[PBEsol] La₃AsO₆ in R-3: formation energy per atom = -2.81 eV/atom
[HSE06] SrCuAgGeS3Se in P1: formation energy per atom = -0.87 eV/atom
[vdW-DF3-opt2] BaScZn₂Ge₂ in P-3m1 (remark: doubtful: it includes the strain energy of another functional's geometry): formation energy per atom = -0.55 eV/atom
[PBEsol] Ca₂MgSbBi in Cmc2₁: formation energy per atom = -0.84 eV/atom
[TM] LaRhAs in P6₃/mmc: formation energy per atom = -1.13 eV/atom
[PET-OMat-S (machine-learned potential)] Mo5RuCuAl in Pmm2: formation energy per atom = -0.02 eV/atom
[PET-MAD-S 1.6 (machine-learned potential)] ordered Ba₀.₅Sr₁.₅Zn₀.₅Cd₀.₅ in Amm2: formation energy per atom = -0.17 eV/atom
[HSE06] ordered Ga₀.₈Al₀.₂P₀.₈As₀.₂ in I-4m2: formation energy per atom = -0.54 eV/atom
[PBEsol] Ni2AgSb in Fm-3m: formation energy per atom = -0.02 eV/atom
[AM05] TiMoSi in Ima2 (remark: doubtful: it includes the strain energy of another functional's geometry): formation energy per atom = -0.63 eV/atom
[r2SCAN+rVV10] Zr6RhNi in Pm-3: formation energy per atom = -0.19 eV/atom
[SevenNet-l3i5 (machine-learned potential)] LN-type zinc metatitanate: formation energy per atom = -2.36 eV/atom; vs experiment: ZnTiO3 (R-3): formation enthalpy = -309.1 kcal/mol, or -2.681 eV/atom (298 K)
[PET-OMat-S (machine-learned potential)] Ba5AsP7 in Cm: formation energy per atom = -0.81 eV/atom
[r²SCAN] FeGe2 in Fmmm: formation energy per atom = 0.10 eV/atom
[PET-OMat-S (machine-learned potential)] HfPtNiGa in F-43m: formation energy per atom = -0.71 eV/atom
[LDA] Mg₄PdSn in I422 (remark: doubtful: it includes the strain energy of another functional's geometry): formation energy per atom = -0.30 eV/atom
[r²SCAN] K₄CuP₂S₈ in P-1: formation energy per atom = -0.97 eV/atom
[PBEsol] CaRhN in P42/mmc: formation energy per atom = -0.68 eV/atom
[PBEsol] ordered Ga₀.₇₅Al₀.₂₅As₀.₂₅Sb₀.₇₅ in Pmm2: formation energy per atom = -0.17 eV/atom
[HSE06] La4Se5S in Pm: formation energy per atom = -2.26 eV/atom
[HSE06] Sr₂In in I4/mmm (remark: doubtful: it includes the strain energy of another functional's geometry): formation energy per atom = -0.32 eV/atom
[TM] NbCoPtSi₂ in I-4m2: formation energy per atom = -0.60 eV/atom
[LDA] YNiCuSi₂ in I-4m2: formation energy per atom = -0.77 eV/atom
[r²SCAN] CaIn₂Sn₂ in P-3m1: formation energy per atom = -0.32 eV/atom